Task: estimate the HSE06 result for Ga_Hg (next to 4 Te) in ordered HgSe0.2Te0.8 (I-4) (1 in 15).
Answer: computed gap between the highest occupied and lowest unoccupied levels 0.000 eV

Q: What does HSE06 give for Hf substituting for Ti in TiIr2Ga (P4/mmm) (1 in 8)?
A: The ΔE_sub is -0.05 eV.

Task: estimate the HSE06 result for Ti_In (6-fold site) in Pd2In3 (P-3m1) (1 in 18).
Answer: ΔE_sub 0.67 eV

Q: What does HSE06 give for Rb2Mg3GeP4 (C222)?
A: The computed max. energy gap near EF is 1.654 eV and the computed gap between the highest occupied and lowest unoccupied levels is 1.654 eV.

Task: estimate the TM result for In2SSe2 (C2/m) (remark: doubtful).
Answer: directional harmonic mean hole mass ⟨1/mh*⟩⁻¹ 0.776 mₑ

Q: What does r2SCAN give for In_Si in Nb4ZnSi (P4/mcc) (1 in 4)?
A: The a-axis lattice constant is 6.272 Å, the unit cell dimension c is 5.164 Å, the ⟨dNN⟩ (dopant site, 10-fold coordination) is 2.746 Å and the change in average atomic volume is 2.624 %.

Task: estimate the SevenNet-l3i5 (machine-learned potential) result for a (10-10) slab of TiCoAl (P63/mmc) (3.6 Å film).
Answer: surface energy 2.10 J/m²

Task: estimate the PBEsol result for AlB2P3 (P3m1).
Answer: DOS within ~0.4 eV of EF 0.116 states/eV per atom